{"formula": "sapphire (Al2O3)", "case": "Mg on the Al site complexed with Hf on the Al site, charge 0, atom: Hf with 6 O at 1.95 to 2.15 Å, part of the defect", "xc": "PBEsol ΔSCF on r2SCAN geometries", "remark": "such values missed their lab check, which had only other elements; the frozen core may make Hf's shifts 10 to 20% too large", "ΔEB(Hf 4f) relative to Hf_Al (q = +1) [eV]": -0.51}
{"formula": "LiF(100)", "case": "ligand transfer F* + SiBr(CH3)3 → Br* + SiF(CH3)3, which hands Br to a top Li atom (originally bonded to 5 F), 1.18 nm² cell", "xc": "r2SCAN+rVV10", "remark": "the product has a lower form", "zero-point energy correction to the reaction energy, from separated reactants to separated products [eV]": 0.05}
{"formula": "IrSi", "sg": "Pnma, #62", "case": "cleavage on the (100) plane, MnP-type structure, axes b < a < c, cut between atomic planes 0.76 Å apart, with Si outermost on both sides", "xc": "DFT (r2SCAN)", "energy per unit area to pull the two half-crystals rigidly apart by 1.05 Å [J m⁻²]": 3.675, "energy per unit area to pull the two half-crystals rigidly apart by 1.4 Å [J m⁻²]": 4.543, "energy per unit area to pull the two half-crystals rigidly apart by 1.9 Å [J m⁻²]": 5.193, "energy per unit area to pull the two half-crystals rigidly apart by 2.6 Å [J m⁻²]": 5.531, "energy per unit area to pull the two half-crystals rigidly apart by 3.6 Å [J m⁻²]": 5.678, "unrelaxed W_sep at large separation [J m⁻²]": 5.729}
{"formula": "CHCC(O)O adsorbed on the Ir(100) surface", "xc": "optB88-vdW//rev-vdW-DF2", "remark": "the same calculation in rev-vdW-DF2 missed its lab check", "formation energy taking CH4(g), H2O(g) and H2(g) as reference states [eV]": 3.57}
{"formula": "4H-SiC", "case": "Ti on the Si site complexed with Ge on the Si site, 4H polytype, charge 0, on the Si site with 4 C at 1.89 to 1.90 Å and the Si site with 4 C at 1.88 to 1.89 Å, atom: Ti with 4 C at 2.00 to 2.01 Å, part of the defect", "xc": "DFT (r2SCAN)", "net Bader charge on Ti in the ground state [e]": 1.79}
{"formula": "pristine β-Ga2O3(010)", "case": "surface Ga atom (bonded to 3 O, and to Br of the adsorbate; 0.1 Å below the adsorbate-free surface's top heavy atom; Ga-O 1.76 to 1.87 Å, Ga-adsorbate Br 2.57 Å) beside reacted HBr (split into Br (on Ga) and H (on O)), coverage 0.73 per nm²", "xc": "r2SCAN on r2SCAN+rVV10 geometries", "remark": "the surface is metastable, as it has a lower form; other products may be lower", "Ga Bader charge (ground state) [e]": 1.79, "Bader charge of Ga with the core hole (hole charge included) [e]": 2.12}
{"formula": "hydroxylated wurtzite ZnO(0001) with a bridging OH density of 5.6 × 10¹⁴ cm⁻²", "case": "C atom (bonded to H and 2 C) of intact adsorbed hexafluoroacetylacetone (enol), coverage 0.92 per nm²", "xc": "HSE06 ΔSCF on r2SCAN+rVV10 geometries", "remark": "its lab check passed, but had no case like this; the slab has an unscreened polarization field; the slab's own field lowers the top's lines by roughly 0.2 eV against the substrate's; a bond of the surface opens", "C 1s core ionization energy (relative to the vacuum level of the surface with no adsorbate, calibrated using one experimental peak) [eV]": 287.41}
{"formula": "NH2 adsorbed on Mo(110) precovered with 2.3 (EtCp) per nm²", "case": "1.75 nm² cell", "xc": "r2SCAN+rVV10//rev-vdW-DF2", "remark": "the same calculation in rev-vdW-DF2 missed its lab check on clean surfaces; the clean surface's cell may differ in width", "shift in adsorption energy vs. the clean surface (positive if weaker) [eV]": 0.26}
{"formula": "O vacancy close to the o-HfO2(100)/a-SiO2 heterointerface", "case": "1.8 Å into the orthorhombic HfO2 from interface 2, total charge +1, reaction: H in the O vacancy → the vacancy + H on a nearby anion", "xc": "DFT (r2SCAN)", "remark": "one path at one site in one model; not checked against measurements", "forward barrier height [eV]": 2.42, "reverse energy barrier [eV]": 0.85, "energy difference between final and initial states, E_f − Ei [eV]": 1.56}
{"formula": "low quartz (SiO2)", "case": "Cu at an interstitial site complexed with Zr on the Si site, charge +1, atom: Cu with 4 O at 2.03 to 2.14 Å, part of the defect", "xc": "PBEsol ΔSCF on r2SCAN geometries", "remark": "such values missed their lab check, which had only other elements", "Cu 2p BE shift referenced to the Cu_i defect with charge +1 [eV]": -0.29}
{"formula": "product complex of the gas-phase ligand exchange Rh(acac)(cod) + SiH3N(CH3)2 → Rh(N(CH3)2)(cod) + SiH3OC(CH3)(CHC(CH3)(O))", "case": "singlet; acac: acetylacetonate, cod: 1,5-cyclooctadiene", "xc": "PW6B95-D3(BJ)//ωB97X-D3(BJ)", "remark": "not checked against measurements", "H(298 K) − ΣH(free reactants, 298 K) [kJ mol⁻¹]": -36.0}
{"formula": "aminated m-HfO2(001) (3.8 bridging NH2/nm², 3.8 bridging OH/nm²)", "case": "etch step *Hf + *OH + HCl(g) → *Hf-Cl + H2O(g) (HCl turning OH into H2O), 1.06 nm² cell", "xc": "r2SCAN+rVV10", "remark": "the path doesn't form the gaseous product; the surface is metastable, as it has a lower form", "ZPE correction to the activation energy from the adsorbed state [eV]": -0.05, "ZPE correction to the transition-state energy (vs. separated reactants) [eV]": 0.00}
{"formula": "the reaction RhCp(CO)2* → Rh(cyclo[CCHCHCHCH])(CO)2* + H* on Rh(211) precovered with 7.9 O per nm²", "case": "1.78 nm² cell", "xc": "harmonic transition-state theory on optB88-vdW//rev-vdW-DF2", "remark": "the same calculation in rev-vdW-DF2 missed its lab check on clean surfaces' barriers; the layer rearranges into a higher form than its reference, and a lower one may exist; an adsorbate's ring lies on the surface, and has nearly left its metal; may be too fast, as any rise to the separated fragments isn't counted", "base-10 logarithm of the forward reaction rate constant in s⁻¹ at 200 °C": 5.8, "base-10 logarithm of the forward reaction rate constant in s⁻¹ at 300 °C": 7.1, "base-10 logarithm of the forward reaction rate constant in s⁻¹ at 400 °C": 8.0}
{"formula": "CH2CHCH2 on the Si-terminated PtSi(011) surface (axes b < a < c) with a precoverage of 15.8 Si per nm²", "case": "1.58 nm² cell", "xc": "RPBE//rev-vdW-DF2", "remark": "the same calculation in rev-vdW-DF2 missed its lab check on clean surfaces; the surface itself rearranges; the search may have missed a lower arrangement of the layer", "energy of formation from CH4(g) and H2(g) [eV]": 2.89, "shift in adsorption energy vs. the clean surface (positive if weaker) [eV]": 0.21}
{"formula": "La2O3 with an amorphous structure", "case": "reaction La-O + H2 → La-H + H-O of one molecule with one La-O bond, at one 2.31 Å bond picked as typical, with the attacked La bonded to 5 O, and the leaving O to 4 La at angles of 98°, 103° and 124° to the bond", "xc": "r2SCAN+rVV10", "remark": "a learned potential made the glass; other bonds change too; the attacked bond doesn't fully break", "zero-point energy correction to the transition-state energy relative to the free gas and the empty glass [eV]": 0.14, "ZPE-corrected minus uncorrected reaction energy (both measured from the free gas and the empty glass) [eV]": 0.21}
{"formula": "adsorbed H atom on Al/Rh-terminated RhAl(110) in the presence of preadsorbed Rh (15.8 atoms nm⁻²)", "case": "1.01 nm² cell", "xc": "optB88-vdW//rev-vdW-DF2", "remark": "the same calculation in rev-vdW-DF2 missed its lab check on clean surfaces", "formation energy referenced to gas-phase H2 [eV]": -0.57, "shift in adsorption energy vs. the clean surface (positive if weaker) [eV]": -0.14}
{"formula": "transition state 3 along the aqueous-phase H2O2 oxidation pathway of the Cd-Te bond in cluster Cd(OH)(H2O)2-TeH, representing CdTe", "case": "3 further explicit waters, etchant at 1 mol/L, multistep oxidation; at this point: Cd-O forms", "xc": "ωB97M-V/SMD//B3LYP-D4", "Wiberg bond order between the central Cd and the leaving Te": 0.35, "IAO charge on the central Cd atom [e]": 1.45, "leaving Te atom charge (IAO) [e]": 0.58}
{"formula": "polar orthorhombic (Pca21) HfO2 with Sr on 6.25% of the cation sites and compensating vacancies on 3.12% of the O sites", "case": "(001) film at +2% biaxial strain, one quasi-random Hf30Sr2O62 cell, lowest unconstrained path found for polarization reversal in 32 formula units", "xc": "r2SCAN+rVV10", "V/N_cation at the transition state [Å^3]": 34.66, "theoretical electronic band gap (at the transition state) [eV]": 4.37}
{"formula": "c-In2O3", "case": "N on the O site, net spin 0 μB at charge +5 and 1 μB at charge +4", "xc": "DD-r2SCAN", "remark": "it has rearranged away from the named sites; an unsure charge correction; the same atoms are lower as another defect; such barriers missed their lab check, and real ones can be far lower", "Marcus-theory energy barrier to electron capture, initial charge +5 [eV]": 0.42}
{"formula": "Si2N2O", "case": "recoiling N atom, sinoite structure, axes c < b < a, bonded to 3 Si, 200-atom cell at 0 K, kicked along [-0.17 1 -0.64], 54° from pointing at a bonded neighbour, on a line that passes 1.4 Å from the Si atom 1.0 Å ahead", "xc": "r2SCAN molecular dynamics", "remark": "this method missed its lab check in oxides; from the kinematics of one head-on collision with a free atom", "kinematic threshold energy Eth of incident Xe ions for any lasting lattice damage [eV]": 47.1, "minimum incident electron energy to transfer the threshold displacement energy (any surviving defect) [keV]": 95.7}
{"formula": "Ge(100)-(2×1), with one SH and one H on each dimer, and every SH on the same side of the row", "case": "band of the antisymmetric C-H stretch of CH3 bonded to N (the lower in wavenumber of 2 such; 9 modes per cell) at the reacting site after the step S-H* + Hf(NMe2)4 → S-Hf(NMe2)3* + HNMe2, 1.3 nm² cell", "xc": "DFT-PBEsol", "remark": "the product may have lower forms", "avg. bond length (stretching bonds) [angstrom]": 1.112}
{"formula": "a 6-layer stack of MoS2 in AbA CaC AbA BcB AbA BcB stacking", "case": "sites lettered from the bottom, anions in capitals", "xc": "optB86b-vdW", "remark": "not checked against measurements", "interlayer distance between the facing atomic planes of layers 1 and 2 from the bottom [angstrom]": 3.039, "interlayer distance between the facing atomic planes of layers 2 and 3 from the bottom [angstrom]": 3.036, "interlayer distance between the facing atomic planes of layers 3 and 4 from the bottom [angstrom]": 3.035, "interlayer distance between the facing atomic planes of layers 4 and 5 from the bottom [angstrom]": 3.036, "interlayer distance between the facing atomic planes of layers 5 and 6 from the bottom [angstrom]": 3.039}
{"formula": "the reaction PtF4* → PtF3* + F* on Pt(111)", "xc": "optB88-vdW//rev-vdW-DF2", "remark": "the same calculation in rev-vdW-DF2 missed its lab check", "forward barrier Ea,fwd, referenced to the adsorbed reactant [eV]": 0.69}
{"formula": "CaO", "sg": "Fm-3m, #225", "case": "in tension along [110], other stresses relaxed", "xc": "DFT (r2SCAN)", "true tensile stress at 15% strain [GPa]": 20.4}
{"formula": "amorphous gallium zinc oxide with an atomic Ga:Zn ratio of 1:1", "case": "Zn atom (bonded to 4 O at 1.93 to 2.00 Å), defect-free, quenched sample 8", "xc": "HSE06 on r2SCAN geometries", "remark": "such values missed their lab check; a learned potential made the glass", "⁶⁷Zn quadrupole coupling constant (C_Q) [MHz]": 16.9}
{"formula": "gaseous ZrCpCl", "case": "name: chloro(cyclopentadienyl)zirconium", "xc": "binary-encounter-Bethe (BEB) theory on G0W0 levels//ωB97X-D3(BJ)", "remark": "not checked against measurements", "k_ion (Maxwellian electrons, kBT = 2 eV) [m³/s]": 1.9e-15, "k_ion (Maxwellian electrons, kBT = 3 eV) [m³/s]": 9.4e-15, "k_ion (Maxwellian electrons, kBT = 5 eV) [m³/s]": 4.4e-14, "k_ion (Maxwellian electrons, kBT = 10 eV) [m³/s]": 1.8e-13}
{"formula": "rutile GeO2", "case": "Hg on the Ge site, charge +1, spin 1/2, about D2h symmetry, nucleus: O with 2 Ge at 1.83 Å and 1 Hg at 2.08 Å, 2.08 Å from the atom with the most spin, mean of 2 alike", "xc": "r2SCAN on HSE06 geometries", "remark": "in a test radical the isotropic part was over 25% off the all-electron value", "isotropic hyperfine parameter a for ¹⁷O [MHz]": -97.1, "A_dip(¹⁷O) (A∥ = A_iso + 2A_dip) [MHz]": -37.2}
{"formula": "CoCp(CO)2 adsorbed on chlorinated rutile TiO2(110), with 2.6 terminal Cl and 2.6 bridging Cl per nm²", "case": "coverage 0.87 per nm², intact", "xc": "HSE06-D3//r2SCAN+rVV10", "remark": "not checked against measurements; depends on the slab's thickness", "adsorption energy (negative if bound) [eV]": -1.17}
{"formula": "m-ZrO2", "case": "Y on the Zr site complexed with Nb on the Zr site, charge -1, spin 1/2, about C1 symmetry, nucleus: O with 3 Zr at 2.12 to 2.29 Å and 1 Nb at 2.20 Å, 2.2 Å from the atom with the most spin", "xc": "r2SCAN on HSE06 geometries", "N↑ − N↓ in the atom's Voronoi cell [electrons]": 0.030}
{"formula": "ZrN", "sg": "Fm-3m, #225", "case": "Bi on the Zr site, rich limits set by the pure elements or spontaneous vacancies, ignoring other compounds", "xc": "DFT (r2SCAN)", "remark": "not checked against measurements", "dissolution energy of Bi from bulk Bi (Zr-rich) [eV]": 7.26, "dissolution energy of Bi from bulk Bi (N-rich) [eV]": 5.05}
{"formula": "amorphous indium gallium zinc oxide with an atomic ratio of In:Ga:Zn = 1:3:6", "case": "Zn atom (neighbours O at 1.94, 1.97 and 2.05 Å; H at 1.62 Å; nearest metal Ga at 3.10 Å; 1.62 Å from the defect) at an O vacancy with one H 3.6 Å away (charge -1; as H on metal; the missing O was bonded to 4 Zn; the metals nearest to the vacant site are Zn at 1.6 Å, In at 1.6 Å, Zn at 1.9 Å, Zn at 3.3 Å and Zn at 3.5 Å)", "xc": "LAK on r2SCAN geometries", "remark": "such values missed their lab check; a learned potential made the glass; metals trap two of the electrons, and in HSE06 such forms are almost never as stable as charge +1", "⁶⁷Zn quadrupole coupling constant (C_Q) [MHz]": 10.7, "EFG asymmetry parameter η": 0.12}
{"formula": "clean AlAs(110) surface", "case": "reaction NH3(g) → NH2* + H* (dissociative adsorption; NH2 goes to the Al atom and H to the As atom) at two bonded surface atoms (bare Al and bare As), 1.36 nm² cell", "xc": "r2SCAN+rVV10", "equilibrium length of the product's newly created N-Al bond [angstrom]": 1.77, "equilibrium length of the product's newly created H-As bond [angstrom]": 1.56}